DFT results

## ordered GeSe0.25S0.75 (P-1, triclinic), Ge-site Pd (PdGe), an ordered alloy, on the 2i site with 2 S + 1 Se neighbours at a mean 2.48 Å
r2SCAN+rVV10 with HSE06 band edges results
remark: a charge may not be stable
zero phonon line (hole capture at charge -2): 0.82 eV
relaxation energy (hole capture at charge -2): 0.24 eV
classical barrier to nonradiative capture (hole capture at charge -2): 0.34 eV

## WO3 (P2_1/c, monoclinic), Ag interstitial defect (Ag(i))
DD-RSH-CAM results
remark: a lower state may be missing; this method missed its lab check on levels
zero phonon line (electron capture at charge +2): 2.78 eV
relaxation energy (electron capture at charge +2): 1.33 eV
mean phonon energy (electron capture at charge +2): 56 meV
lower bound on the Huang Rhys factor (electron capture at charge +2): 23.9
classical barrier to nonradiative capture (electron capture at charge +2): 0.39 eV
emission peak if radiative (electron capture at charge +2): 1.45 eV